[phonons alone in PBEsol, at 300 K] Ni₃PbBiS₂ (nickel lead bismuth sulfide) (R3̄m, no. 166): electron MFP at room temperature = 11.7 nm
[r2SCAN] MoRuGe (molybdenum ruthenium germanide) (F4̄3m, no. 216): net spin moment = 0.0 μB/atom